DFT results

According to r²SCAN, NaCa3RuO6 in R-3c has a magnetic moment per atom of 0.00 Bohr magnetons per atom. At the r²SCAN+rVV10 level, cesium potassium silver hydride (Cs3KAg2H6) in No. 164 shows an average atomic basin volume of cesium from Bader analysis of 41.1 Å^3, an average atomic basin volume of potassium from Bader analysis of 22.2 Å^3, an average atomic basin volume of silver from Bader analysis of 32.6 Å^3 and an average atomic basin volume of hydrogen from Bader analysis of 13.5 Å^3. At the r²SCAN level, lanthanum cobalt silver carbide (La2CoAgC) in No. 123 shows a mean ε2 over 800–2500 nm (interband only, no Drude term) of 27. At the r²SCAN level, La8Ir5Pd in I-4 shows a PDOS(EF) of lanthanum 5d orbitals per eV per atom of La of 0.53, a PDOS(EF) of lanthanum 4f orbitals per eV per atom of La of 0.057, a PDOS(EF) of iridium 5d orbitals per eV per atom of Ir of 0.17 and a PDOS(EF) of palladium 4d orbitals per eV per atom of Pd of 0.064. At the r²SCAN level, Hf2PdZn6 intermetallic in No. 164 shows a theoretical SOC-corrected band gap of 0.00 eV. At the r²SCAN+rVV10 shifted to the HSE06 gap level, Ce(H2PO2)3·H2O in No. 2 shows a n∞ of 1.56, a high-frequency dielectric constant of 2.44, a 589 nm refractive index of 1.57, a double refraction at long wavelengths of 0.026, a birefringence at 589 nm of 0.027 and an Abbe no. of 84. At the r²SCAN+U+rVV10 level, cesium silver molybdenum bromide (CsAgMoBr6) in No. 5 shows an E_hull of 91 meV/atom and a theoretical density of 4.09 g/cm3. At the r²SCAN level, silver scandium fluoride (Ag5ScF8) in No. 5 shows an average atomic basin volume of silver from Bader analysis of 18.5 Å^3, an average atomic basin volume of scandium from Bader analysis of 8.1 Å^3 and an average atomic basin volume of fluorine from Bader analysis of 13.0 Å^3. According to r²SCAN+rVV10, Cs2CdZnSb2 in Ibam has a formation energy of -0.49 eV atom⁻¹. At the r²SCAN+rVV10 level, ClI2Tl3 in No. 15 shows a valence-band separation Ev1 − Ev2 of 0.00 eV. At the r²SCAN level, lanthanum aluminum germanide (La3Al4Ge6) in No. 164 shows a DOS at EF of 0.36 per eV per atom. At the r²SCAN level, BaO4Se in No. 62 shows a valence-band separation Ev1 − Ev2 of 0.00 eV. At the r²SCAN level, SrNi2Ga2 intermetallic in No. 139 shows a DOS at EF of 0.68 per eV per atom. According to r²SCAN+rVV10, Pr2S2Te in No. 164 has an average atomic basin volume of praseodymium from Bader analysis of 20.9 Å^3, an average atomic basin volume of tellurium from Bader analysis of 45.0 Å^3 and an average atomic basin volume of sulfur from Bader analysis of 30.2 Å^3. At the r²SCAN+rVV10 level, At3La in No. 63 shows a formation energy of -1.49 eV atom⁻¹. At the r²SCAN level, gadolinium rhodium telluride (GdRhTe) in No. 216 shows a magnetization of 1.16 T.